According to r2SCAN, orthorhombic InPtPd$_{4}$ in #65 has a V$_{zz}$(In) of 1.29 ×10²¹ V/m², an asymmetry parameter of the electric field gradient at In of 0.34, an absolute value of eQV_zz/h at the indium nucleus of 24.0 MHz and a frequency of the uppermost In NQR line of 3.97 MHz.
At the r2SCAN level, rhombohedral NiAgSe$_{2}$ in #166 shows a V$_{zz}$(Se) of 2.05 ×10²¹ V/m² and an asymmetry parameter of the electric field gradient at Se of 0.00.
According to r2SCAN, monoclinic Cu$_{4}$Ru$_{2}$La$_{3}$ in #12 has a V$_{zz}$(Ru) of 3.53 ×10²¹ V/m², an asymmetry parameter of the electric field gradient at Ru of 0.24, an absolute value of eQV_zz/h at the ruthenium nucleus of 39.3 MHz and a frequency of the uppermost Ru NQR line of 11.7 MHz.
At the r2SCAN level, orthorhombic AlZn$_{2}$Pd$_{3}$ in #65 shows a V$_{zz}$(Al) of -0.03 ×10²¹ V/m².
At the r2SCAN level, tetragonal AlMnFe$_{2}$ in #99 shows a V$_{zz}$(Mn) of -0.41 ×10²¹ V/m², an asymmetry parameter of the electric field gradient at Mn of 0.00, an absolute value of eQV_zz/h at the manganese nucleus of 3.26 MHz, a frequency of the uppermost Mn NQR line of 0.978 MHz, a V$_{zz}$(Al) of -0.82 ×10²¹ V/m² and an asymmetry parameter of the electric field gradient at Al of 0.00.
At the r2SCAN level, tetragonal AlAg$_{3}$Mg$_{4}$ in #123 shows a V$_{zz}$(Al) of -0.47 ×10²¹ V/m², an asymmetry parameter of the electric field gradient at Al of 0.00, an absolute value of eQV_zz/h at the aluminum nucleus of 1.66 MHz and a frequency of the uppermost Al NQR line of 0.498 MHz.
At the r2SCAN level, rhombohedral Ga$_{4}$Ir$_{2}$Co in #166 shows a V$_{zz}$(Co) of 0.26 ×10²¹ V/m², an asymmetry parameter of the electric field gradient at Co of 0.00, an absolute value of eQV_zz/h at the cobalt nucleus of 2.59 MHz and a frequency of the uppermost Co NQR line of 0.555 MHz.
According to r2SCAN, tetragonal Ga$_{3}$Ru$_{4}$Mn in #139 has a V$_{zz}$(Mn) of -0.16 ×10²¹ V/m², an asymmetry parameter of the electric field gradient at Mn of 0.95, an absolute value of eQV_zz/h at the manganese nucleus of 1.31 MHz, a frequency of the uppermost Mn NQR line of 0.348 MHz, a V$_{zz}$(Ru) of 1.63 ×10²¹ V/m² and an asymmetry parameter of the electric field gradient at Ru of 0.34.
According to r2SCAN, hexagonal AlGa$_{2}$Sc$_{6}$ in #189 has a V$_{zz}$(Ga) of 11.4 ×10²¹ V/m², an asymmetry parameter of the electric field gradient at Ga of 0.00, an absolute value of eQV_zz/h at the gallium nucleus of 47.2 MHz, a frequency of the uppermost Ga NQR line of 23.6 MHz, a V$_{zz}$(Al) of 2.88 ×10²¹ V/m² and an asymmetry parameter of the electric field gradient at Al of 0.00.
According to r2SCAN, cubic Al$_{16}$Ir$_{7}$Sc$_{6}$ in #225 has a V$_{zz}$(Sc) of 5.18 ×10²¹ V/m², an asymmetry parameter of the electric field gradient at Sc of 0.00, an absolute value of eQV_zz/h at the scandium nucleus of 27.5 MHz and a frequency of the uppermost Sc NQR line of 5.90 MHz.
At the r2SCAN level, tetragonal AlNi$_{3}$Ca$_{2}$As$_{4}$ in #115 shows a V$_{zz}$(Ca) of 0.88 ×10²¹ V/m², an asymmetry parameter of the electric field gradient at Ca of 0.24, an absolute value of eQV_zz/h at the calcium nucleus of 0.867 MHz, a frequency of the uppermost Ca NQR line of 0.185 MHz, a V$_{zz}$(Al) of -0.42 ×10²¹ V/m² and an asymmetry parameter of the electric field gradient at Al of 0.00.
At the r2SCAN level, orthorhombic SnCoS in #31 shows a V$_{zz}$(S) of -3.28 ×10²¹ V/m², an asymmetry parameter of the electric field gradient at S of 0.74, an absolute value of eQV_zz/h at the sulfur nucleus of 5.51 MHz and a frequency of the uppermost S NQR line of 2.99 MHz.
According to r2SCAN, SrAu4Sn in C2/m has a V$_{zz}$(Sr) of -4.96 ×10²¹ V/m², an asymmetry parameter of the electric field gradient at Sr of 0.14, an absolute value of eQV_zz/h at the strontium nucleus of 36.6 MHz, a frequency of the uppermost Sr NQR line of 6.09 MHz, a V$_{zz}$(Sn) of -6.21 ×10²¹ V/m² and an asymmetry parameter of the electric field gradient at Sn of 0.70.
According to r²SCAN+rVV10, orthorhombic Ba$_{3}$SbO in #63 has a V$_{zz}$(Sb) of -2.19 ×10²¹ V/m², an asymmetry parameter of the electric field gradient at Sb of 0.63, an absolute value of eQV_zz/h at the antimony nucleus of 28.7 MHz, a frequency of the uppermost Sb NQR line of 8.08 MHz, a V$_{zz}$(O) of -0.54 ×10²¹ V/m² and an asymmetry parameter of the electric field gradient at O of 0.60.
According to r²SCAN+rVV10, monoclinic ZnHgCsCl$_{5}$ in #15 has a V$_{zz}$(Cs) of 4.86 ×10²¹ V/m², an asymmetry parameter of the electric field gradient at Cs of 0.21, an absolute value of eQV_zz/h at the cesium nucleus of 0.403 MHz, a frequency of the uppermost Cs NQR line of 0.086 MHz, a V$_{zz}$(Zn) of -1.18 ×10²¹ V/m² and an asymmetry parameter of the electric field gradient at Zn of 0.62.
According to r2SCAN, cubic SnInF$_{6}$ in #225 has a V$_{zz}$(In) of 0.00 ×10²¹ V/m², a V$_{zz}$(Sn) of 0.00 ×10²¹ V/m², a V$_{zz}$(F) of 15.6 ×10²¹ V/m² and an asymmetry parameter of the electric field gradient at F of 0.00.
At the r2SCAN level, tetragonal InAg$_{2}$Ca$_{5}$ in #140 shows a V$_{zz}$(Ag) of -5.78 ×10²¹ V/m², an asymmetry parameter of the electric field gradient at Ag of 0.26, a V$_{zz}$(In) of 1.97 ×10²¹ V/m², an asymmetry parameter of the electric field gradient at In of 0.00, an absolute value of eQV_zz/h at the indium nucleus of 36.8 MHz and a frequency of the uppermost In NQR line of 6.13 MHz.
At the r2SCAN level, rhombohedral WTl$_{6}$O$_{12}$ in #148 shows a V$_{zz}$(Tl) of -31.7 ×10²¹ V/m², an asymmetry parameter of the electric field gradient at Tl of 0.61, a V$_{zz}$(W) of 6.02 ×10²¹ V/m² and an asymmetry parameter of the electric field gradient at W of 0.00.
According to r2SCAN, Bi6ZnO8(SO4)2 in C2 has a V$_{zz}$(Zn) of -16.0 ×10²¹ V/m², an asymmetry parameter of the electric field gradient at Zn of 0.05, an absolute value of eQV_zz/h at the zinc nucleus of 47.3 MHz, a frequency of the uppermost Zn NQR line of 14.2 MHz, a V$_{zz}$(S) of -1.93 ×10²¹ V/m² and an asymmetry parameter of the electric field gradient at S of 0.74.
At the r²SCAN+rVV10 level, monoclinic C$_{20}$H$_{14}$F$_{2}$N$_{2}$ in #14 shows a V$_{zz}$(N) of -9.43 ×10²¹ V/m², an asymmetry parameter of the electric field gradient at N of 0.21, an absolute value of eQV_zz/h at the nitrogen nucleus of 4.66 MHz, a frequency of the uppermost N NQR line of 3.74 MHz, a V$_{zz}$(F) of 27.1 ×10²¹ V/m² and an asymmetry parameter of the electric field gradient at F of 0.18.
At the r2SCAN level, LiGdCu2P2 in P-3m1 shows a V$_{zz}$(Li) of 0.03 ×10²¹ V/m², a V$_{zz}$(Gd) of 0.39 ×10²¹ V/m², an asymmetry parameter of the electric field gradient at Gd of 0.00, an absolute value of eQV_zz/h at the gadolinium nucleus of 11.9 MHz, a frequency of the uppermost Gd NQR line of 5.97 MHz and a V$_{zz}$(Cu) of 3.39 ×10²¹ V/m².
At the r²SCAN+rVV10 level, tetragonal VTlCs$_{2}$Se$_{4}$ in #121 shows a V$_{zz}$(V) of -2.94 ×10²¹ V/m², an asymmetry parameter of the electric field gradient at V of 0.00, an absolute value of eQV_zz/h at the vanadium nucleus of 3.69 MHz, a frequency of the uppermost V NQR line of 0.791 MHz, a V$_{zz}$(Se) of 7.46 ×10²¹ V/m² and an asymmetry parameter of the electric field gradient at Se of 0.38.
According to r2SCAN, CaRhPdGe2 in I-4m2 has a V$_{zz}$(Ca) of -0.98 ×10²¹ V/m², an asymmetry parameter of the electric field gradient at Ca of 0.00, an absolute value of eQV_zz/h at the calcium nucleus of 0.967 MHz, a frequency of the uppermost Ca NQR line of 0.207 MHz, a V$_{zz}$(Rh) of -2.74 ×10²¹ V/m² and an asymmetry parameter of the electric field gradient at Rh of 0.00.
At the r2SCAN level, monoclinic Nb$_{2}$TaTiC$_{4}$ in #10 shows a V$_{zz}$(Ti) of -0.34 ×10²¹ V/m², an asymmetry parameter of the electric field gradient at Ti of 0.81, an absolute value of eQV_zz/h at the titanium nucleus of 2.03 MHz, a frequency of the uppermost Ti NQR line of 0.404 MHz, a V$_{zz}$(Ta) of -2.53 ×10²¹ V/m² and an asymmetry parameter of the electric field gradient at Ta of 0.79.
According to r2SCAN, rhombohedral TiMgLa$_{2}$O$_{6}$ in #148 has a V$_{zz}$(O) of 1.41 ×10²¹ V/m², an asymmetry parameter of the electric field gradient at O of 0.24, an absolute value of eQV_zz/h at the oxygen nucleus of 0.873 MHz and a frequency of the uppermost O NQR line of 0.259 MHz.
At the r2SCAN level, ScFe2In in Pmma shows a V$_{zz}$(Sc) of 2.03 ×10²¹ V/m², an asymmetry parameter of the electric field gradient at Sc of 0.90, an absolute value of eQV_zz/h at the scandium nucleus of 10.8 MHz, a frequency of the uppermost Sc NQR line of 2.11 MHz, a V$_{zz}$(In) of 6.39 ×10²¹ V/m² and an asymmetry parameter of the electric field gradient at In of 0.29.
At the r²SCAN+rVV10 level, CsAl(NH2)4 in P4/n shows a V$_{zz}$(Cs) of 6.00 ×10²¹ V/m², an asymmetry parameter of the electric field gradient at Cs of 0.00, an absolute value of eQV_zz/h at the cesium nucleus of 0.497 MHz, a frequency of the uppermost Cs NQR line of 0.107 MHz, a V$_{zz}$(Al) of -0.89 ×10²¹ V/m² and an asymmetry parameter of the electric field gradient at Al of 0.00.
At the r2SCAN level, Li3Bi2PuSe6 in C2/m shows a V$_{zz}$(Bi) of -1.28 ×10²¹ V/m², an asymmetry parameter of the electric field gradient at Bi of 0.87, an absolute value of eQV_zz/h at the bismuth nucleus of 13.0 MHz and a frequency of the uppermost Bi NQR line of 2.03 MHz.
According to r2SCAN, orthorhombic GaLi$_{3}$SiO$_{5}$ in #33 has a V$_{zz}$(Ga) of -3.11 ×10²¹ V/m², an asymmetry parameter of the electric field gradient at Ga of 0.43, an absolute value of eQV_zz/h at the gallium nucleus of 12.8 MHz, a frequency of the uppermost Ga NQR line of 6.61 MHz, a V$_{zz}$(Si) of -3.49 ×10²¹ V/m² and an asymmetry parameter of the electric field gradient at Si of 0.86.
According to r2SCAN, tetragonal AuVTi$_{2}$N in #123 has a V$_{zz}$(Ti) of -7.27 ×10²¹ V/m², an asymmetry parameter of the electric field gradient at Ti of 0.07, an absolute value of eQV_zz/h at the titanium nucleus of 43.4 MHz, a frequency of the uppermost Ti NQR line of 9.29 MHz, a V$_{zz}$(V) of -7.16 ×10²¹ V/m² and an asymmetry parameter of the electric field gradient at V of 0.00.
At the r2SCAN level, rhombohedral Sn$_{2}$AsP in #166 shows a V$_{zz}$(Sn) of 0.00 ×10²¹ V/m², a V$_{zz}$(As) of 1.29 ×10²¹ V/m², an asymmetry parameter of the electric field gradient at As of 0.00, an absolute value of eQV_zz/h at the arsenic nucleus of 9.72 MHz, a frequency of the uppermost As NQR line of 4.86 MHz and a V$_{zz}$(P) of -0.57 ×10²¹ V/m².
According to r²SCAN+U, MnVAsO6 in P-31c has a V$_{zz}$(Mn) of -0.30 ×10²¹ V/m², an asymmetry parameter of the electric field gradient at Mn of 0.00, an absolute value of eQV_zz/h at the manganese nucleus of 2.40 MHz, a frequency of the uppermost Mn NQR line of 0.720 MHz, a V$_{zz}$(V) of 2.63 ×10²¹ V/m² and an asymmetry parameter of the electric field gradient at V of 0.00.